Calculations on Zn10S6Te3Se in P1 with r2SCAN (remark: doubtful: it includes the strain energy of another functional's geometry) yield a ΔH_mix relative to Zn5S3Se2 (C2) and Zn5S3Te2 (C2) of 3.665 meV atom⁻¹.
Calculations on the (110) surface of FePt2Ni in P4/mmm (5.8 Å film) with LDA yield an E_vac − EF of 5.3 eV.